First-principles data

## VW2GeSi5 (space group Fmm2), (100) surface, 4.5 Å film
DFT-PBEsol results
work function: 4.50 eV

## KDP-type H6AsNO4, As-site Si, sublattice concentration 1/4
DFT-HSE06 results
remark: doubtful: it includes the strain energy of another functional's geometry
substitution energy: -2.09 eV

## HfZr4CN4 (space group I4mm), Pb substituting for Zr (site 3 of 4), 1 in 20
DFT-r2SCAN results
density of states within about 0.4 eV of the Fermi level: 0.267 states/eV per atom

## Ga3AlBAs5(100) slab (space group Imm2), d_slab = 7.7 Å
sX-LDA results
calculated band gap: 0.79 eV

## In3P2As(100) slab (space group C2), d_slab = 12.6 Å
HSEsol results
calculated band gap: 1.61 eV

## RhPt2Sn4 (space group R-3m), (10-11) surface, 3.6 Å film
DFT-r2SCAN results
remark: doubtful: the k-mesh, or the interpolation on it, may be too coarse
work function: 4.45 eV

## Ba8IrO2 (space group P-1), neutral vacant Ba site (9-fold site), calculated in a cell of 33 atoms
vdW-DF results
remark: doubtful: the average over energy may be far from the value at the Fermi level itself, and can even change the other way
density of states within about 0.4 eV of the Fermi level: 0.572 states/eV per atom

## Y2RuNi3Ga4 (space group P-4m2), neutral Ru antisite on the Y site, 30-atom supercell, referenced to the pure elements
optB88-vdW results
remark: doubtful: it includes the strain energy of another functional's geometry
defect formation energy: 3.80 eV

## YNi3Cu2 (space group P6/mmm), Cu-site Au, sublattice concentration 1/12
DFT-HSE06 results
density of states within about 0.4 eV of the Fermi level: 0.411 states/eV per atom

## TmIn3 (space group Pm-3m)
MS0 results
energy of formation: -0.47 eV/atom

## WCr2(001) slab (space group I4/mmm), d_slab = 8.8 Å
SCAN+rVV10 results
calculated band gap: 0.00 eV

## Fe4CoGa (space group P4/mmm), Sn substituting for Ga, 1 in 4
DFT-PBEsol results
substitution energy: 0.96 eV

## magnesium cyanamide (space group R-3m), Mg-site Mn, sublattice concentration 1/8
DFT-PBEsol results
substitution energy: 2.72 eV

## Pt2Se3Te (space group C2/m), two-dimensional structure, 3 ML
DFT-HSE06 results
calculated band gap: 0.30 eV

## TiPd2 (space group I4/mmm)
r2SCAN+SOC results
density of states within about 0.4 eV of the Fermi level: 0.591 states/eV per atom

## V4W (space group R-3m)
r2SCAN-L results
density of states within about 0.2 eV of the Fermi level: 1.478 states/eV per atom

## RbSnCl3 (space group Amm2)
DFT-PBEsol results
mean electron mass: 0.45 m_e

## Y3Pt2Zn9 (space group C2/m), neutral vacant Y site (next to 4 Pt and 12 Zn), calculated in a cell of 28 atoms
DFT-PBEsol results
remark: doubtful: it relaxed to a cell whose proportions differ from the given one's by over 8%
density of states within about 0.4 eV of the Fermi level: 0.482 states/eV per atom

## La2NiAu2 (space group C2/m), (010) surface, 8.0 Å film
DFT-HSE06 results
remark: doubtful: it includes the strain energy of another functional's geometry
surface energy: 1.03 J/m2

## BaSrCa2Cu (space group P2/m), Ba-site Lu, sublattice concentration 1/6
PET-OMat-S (machine-learned potential) results
substitution energy: 1.10 eV

## PbHgS2 (space group P3m1)
HSE12s results
calculated band gap: 1.38 eV

## antimony thiophosphate(110) slab (space group C2221), d_slab = 5.4 Å
DFT-PBEsol results
calculated smallest direct gap: 2.020 eV

## VW (space group Cmmm)
DFT-PBEsol results
density of states within about 0.2 eV of the Fermi level: 0.894 states/eV per atom
mean Fermi velocity: 5.034 10⁵ m/s

## Zr2WVC4 (space group R3m), (11-20) surface, 7.9 Å film
DFT-HSE06 results
work function: 3.48 eV